Task: estimate the HSE06 result for the ordered Ge₀.₅Si₀.₅S₂ (001) surface (space group I-4) (terminated by a half layer of Ge, with 2 S beneath, from the bulk band edges).
Answer: ionization potential 7.4 eV

Q: What does HSE06 give for the (001) surface of CsLiBaP2O7 (space group P21/c) (ending in Cs over O, from the bulk band edges)?
A: The ionization potential is 6.3 eV.

Q: What does r2SCAN give for the cubic perovskite CsHgF₃ (110) surface (terminated by a half layer of F, with CsHgF beneath, from the bulk band edges)?
A: The ionization potential is 6.8 eV.

Q: What does HSE06 give for the PrHo₃S₆ (001) surface (space group P2₁/m) (S-terminated, with HoS beneath, from the bulk band edges) (remark: 4f levels left out)?
A: The ionization potential is 5.6 eV.

Task: estimate the r2SCAN result for the (110) surface of Ag2GaAlS4 (space group I-4) (ending in S over AgAl, from the bulk band edges).
Answer: ionization potential 6.2 eV

Q: What does r2SCAN give for the AlAsO₄ (100) surface (space group I-4) (O-terminated, with O and AlAs beneath, from the bulk band edges)?
A: The ionization potential is 10.5 eV.

Q: What does r2SCAN give for the ordered Ga₀.₈₇₅Al₀.₁₂₅As (110) surface (space group F-43m) (Ga₄As₄-terminated, with Ga₃AlAs₄ beneath, from the bulk band edges)?
A: The ionization potential is 5.2 eV.

Q: What does HSE06 give for the BaMgF₄ (010) surface (space group Cmc2₁) (F-terminated, with F and Ba beneath, from the bulk band edges)?
A: The ionization potential is 9.9 eV.

Q: What does r2SCAN+rVV10 give for the ordered AgInTe₀.₅Se₁.₅ (110) surface (space group C2) (Ag-terminated, with Se beneath, from the bulk band edges)?
A: The ionization potential is 5.3 eV.

Task: estimate the r2SCAN result for the (10-14) surface of MgZnSeS (space group R3m) (ending in Zn over SeS, from the bulk band edges).
Answer: ionization potential 6.0 eV

Q: What does HSE06 give for the BaWO₄-II (100) surface (O-terminated, with 2 O beneath, from the bulk band edges)?
A: The ionization potential is 7.3 eV.

Q: What does HSE06 give for the ordered ZnGe₀.₅Si₀.₅P₂ (110) surface (space group I-4) (ZnSiP₂-terminated, with ZnGeP₂ beneath, from the bulk band edges)?
A: The ionization potential is 5.8 eV.